Calculated properties

| Formula | Symmetry | Method | Result |
|---|---|---|---|
| monoclinic SrMg3Ge2 | C2/m, No. 12 | r2SCAN | N_4d(EF) of Sr in states/(eV·Sr atom) 0.25; N_4s(EF) of Ge in states/(eV·Ge atom) 0.012; N_4p(EF) of Ge in states/(eV·Ge atom) 0.60 |
| tetragonal Co3P2 | P-4m2, No. 115 | r2SCAN | N_3d(EF) of Co in states/(eV·Co atom) 0.90; N_3p(EF) of P in states/(eV·P atom) 0.19 |
| orthorhombic LaNi5Sn2 | Immm, No. 71 | r2SCAN | N_5d(EF) of La in states/(eV·La atom) 0.51; N_4f(EF) of La in states/(eV·La atom) 0.084; N_3d(EF) of Ni in states/(eV·Ni atom) 0.90; N_5s(EF) of Sn in states/(eV·Sn atom) 0.053; N_5p(EF) of Sn in states/(eV·Sn atom) 0.48 |
| rhombohedral MnZr3Se6 | R-3, No. 148 | r2SCAN | N_3d(EF) of Mn in states/(eV·Mn atom) 0.23; N_4d(EF) of Zr in states/(eV·Zr atom) 0.82; N_4p(EF) of Se in states/(eV·Se atom) 0.092 |
| ThFe5P3 | Pnma | r2SCAN | N_6d(EF) of Th in states/(eV·Th atom) 0.25; N_5f(EF) of Th in states/(eV·Th atom) 0.24; N_3d(EF) of Fe in states/(eV·Fe atom) 0.62; N_3p(EF) of P in states/(eV·P atom) 0.18 |
| rhombohedral PdTe | R3m, No. 160 | r2SCAN | N_4d(EF) of Pd in states/(eV·Pd atom) 0.29; N_5s(EF) of Te in states/(eV·Te atom) 0.035; N_5p(EF) of Te in states/(eV·Te atom) 0.48 |
| hexagonal La10Sn3Sb3 | P-62m, No. 189 | r2SCAN | N_5d(EF) of La in states/(eV·La atom) 0.80; N_4f(EF) of La in states/(eV·La atom) 0.065; N_5s(EF) of Sn in states/(eV·Sn atom) 0.008; N_5p(EF) of Sn in states/(eV·Sn atom) 0.12; N_5s(EF) of Sb in states/(eV·Sb atom) 0.009; N_5p(EF) of Sb in states/(eV·Sb atom) 0.082 |
| monoclinic Li8AuCd3 | Cm, No. 8 | r2SCAN | N_5d(EF) of Au in states/(eV·Au atom) 0.045; N_4d(EF) of Cd in states/(eV·Cd atom) 0.005 |
| hexagonal Y3Sc3CoIn2 | P-62m, No. 189 | r2SCAN | N_4d(EF) of Y in states/(eV·Y atom) 0.72; N_3d(EF) of Sc in states/(eV·Sc atom) 0.61; N_3d(EF) of Co in states/(eV·Co atom) 0.33; N_5s(EF) of In in states/(eV·In atom) 0.015; N_5p(EF) of In in states/(eV·In atom) 0.39 |
| Y9Mg5Rh4 | P4/mmm | r2SCAN | N_4d(EF) of Y in states/(eV·Y atom) 0.77; N_4d(EF) of Rh in states/(eV·Rh atom) 0.28 |
| rhombohedral La2Pd6P | R-3m, No. 166 | r2SCAN | N_5d(EF) of La in states/(eV·La atom) 0.67; N_4f(EF) of La in states/(eV·La atom) 0.071; N_4d(EF) of Pd in states/(eV·Pd atom) 0.29; N_3p(EF) of P in states/(eV·P atom) 0.55 |
| ZrRhPdGa | I-4m2 | r2SCAN | N_4d(EF) of Zr in states/(eV·Zr atom) 0.20; N_4d(EF) of Rh in states/(eV·Rh atom) 0.11; N_4d(EF) of Pd in states/(eV·Pd atom) 0.077; N_4s(EF) of Ga in states/(eV·Ga atom) 0.003; N_4p(EF) of Ga in states/(eV·Ga atom) 0.15 |
| orthorhombic YbAu | Pnma, No. 62 | r2SCAN | N_5d(EF) of Yb in states/(eV·Yb atom) 0.48; N_4f(EF) of Yb in states/(eV·Yb atom) 0.80; N_5d(EF) of Au in states/(eV·Au atom) 0.040 |
| cubic MgRhPdAl | F-43m, No. 216 | r2SCAN | N_4d(EF) of Rh in states/(eV·Rh atom) 0.52; N_4d(EF) of Pd in states/(eV·Pd atom) 0.29; N_3p(EF) of Al in states/(eV·Al atom) 0.43 |
| rhombohedral Ca3Cu7Ga2 | R-3m, No. 166 | r2SCAN | N_3d(EF) of Ca in states/(eV·Ca atom) 0.49; N_3d(EF) of Cu in states/(eV·Cu atom) 0.092; N_4s(EF) of Ga in states/(eV·Ga atom) 0.075; N_4p(EF) of Ga in states/(eV·Ga atom) 0.38 |
| tetragonal Ta2NiRu5B2 | P4/mbm, No. 127 | r2SCAN | N_5d(EF) of Ta in states/(eV·Ta atom) 0.42; N_3d(EF) of Ni in states/(eV·Ni atom) 0.85; N_4d(EF) of Ru in states/(eV·Ru atom) 0.45; N_2p(EF) of B in states/(eV·B atom) 0.092 |